crystal  symmetry  case  method  result  experiment
PbPdF6  R-3  -  r2SCAN  largest atomic moment 1.38 μB; magnetisation 0.00 T; lead of parallel spins over the best other order -17.2 meV per magnetic atom  -
hexagonal perovskite Ba3CaRu2O9  -  -  r2SCAN  density 6.01 g/cm³; energy above competing phases -74 meV/atom; cohesive energy 5.47 eV/atom  -
Lu2ZrO4(SeO4)  I-4  -  r2SCAN  density 7.54 g/cm³; cohesive energy 6.10 eV/atom  -
Ba3MgTiSiO8  Cm  -  r2SCANh  magnetic moment 0.00 μB per atom  -
RbBiHf2O6  R3  -  HSEsol  magnetic moment 0.00 μB per atom  -
CsKCo2O4  P4mm  -  r2SCAN+U  density 4.48 g/cm³; energy above competing phases 41 meV/atom  -
CaFeO2Cl  P2_1/m  -  r2SCAN+U  density 3.64 g/cm³; energy above competing phases 48 meV/atom  -
Cs2CrF4  P4/mmm  -  r2SCAN+U  largest atomic moment 2.90 μB; magnetisation 0.00 T; lead of parallel spins over the best other order -53 meV per magnetic atom  -
RbLiSiF6  F-43m  -  r2SCAN  density 3.25 g/cm³; energy above competing phases 79 meV/atom; cohesive energy 4.66 eV/atom  -
La2LuGaO6  P2_1/c  -  PBE  formation energy -3.03 eV per atom  -
Sr2MnTeO6  I4/m  -  r2SCAN+U  density 5.79 g/cm³; energy above competing phases -44 meV/atom  -
TlS  Immm  -  r2SCAN+rVV10  formation energy -0.23 eV per atom  TlS (I4/mcm): formation enthalpy -52.72 kJ/mol (298 K)
RhF7  Imm2  -  r2SCAN  volume 14.6 Å³ per atom  -
CaZrF6  P2_1/m  -  r2SCAN  formation energy -4.15 eV per atom  -
Cu3TiO4  P-1  -  r2SCAN  calculated least direct gap 0.83 eV  -
Y2Ta2WSi4  P21/c  no spin  PBE  formation energy -0.70 eV per atom  -
ScCo2B2  I4/mmm  -  PBE  formation energy -0.62 eV per atom  -
FeAlO2  R-3m  u: 4.4, double counting: following, kelvin: 600  PBEsol+DMFT at 600 K with U = 4.4 eV  magnetic ions' share of the states at the poorer edge of the gap by DMFT, taken as 0 if there is no gap or a wide band sets it 0.0 %  -
Pr2Cr2Si4C  Cmmm  no spin  PBE  bulk modulus 129 GPa  -
Cu2HfCl4F2  Fmmm  -  r2SCAN  magnetic moment 0.00 μB per atom  -
V4GeBC2  P-6m2  -  r2SCAN  density 6.10 g/cm³; cohesive energy 6.00 eV/atom; states at Fermi level 0.426 per eV per atom  -
YI3  P6_3/mmc  -  HSE06 with spin-orbit coupling  excess of the least direct gap over the band gap with spin-orbit coupling in HSE06 0.00 eV  -
KLi2FeF6  I4mm  -  r2SCAN+U  largest atomic moment 3.97 μB; magnetisation 0.00 T; lead of parallel spins over the best other order -111 meV per magnetic atom  -
LaBiO2Te  I4mm  -  r2SCAN  electronic permittivity by r2SCAN 9.16  -